Computed values

[PBE] EuGd2O3 (space group Imm2): a = 3.831 Å, cell parameter along the b axis = 11.48 Å, unit-cell edge length c = 5.419 Å, ρ_calc = 7.168 g/cm3, mean NN distance = 2.308 Å, min. Gd–1NN distance = 2.276 Å
[PBEsol] hcp Ni (space group P63/mmc), +0.8% uniaxial strain along [1-100]: calculated bandgap = 0.00 eV [experiment: unstrained Ni (Fm-3m): band gap = 0 eV (a metal, no gap)]